When a Mn2Au(001)/Bi2MgO6(100) stack is calculated with r²SCAN+rVV10 (remark: this method failed a lab check: work of separation), the work of separation W_sep is 5.86 J/m2.
We ran r²SCAN+rVV10 on a TiSi(110)/Cu(110) stack, coincidence cell 4 and found that its work of separation W_sep is 3.27 J/m2, its minimum interfacial distance is 2.38 Å and its V_CPD is -0.465 eV.
We ran r²SCAN+rVV10 on Immm RbO(011) on R-3c Al2O3(01-12), fit 2 and found that its work of separation W_sep is 0.346 J/m2, its minimum interfacial distance is 2.81 Å and its interface dipole is -0.699 eV.
When a Hf5Ge3(10-10)/Al5C3N(0001) stack is calculated with r²SCAN+rVV10 (remark: this method failed a lab check: work of separation), the work of separation W_sep is 1.86 J/m2.